With r²SCAN, we obtain for Sc₂PdGa₈(113) surface (P4/mmm, no. 123) a surface energy σ of 0.88 J m⁻².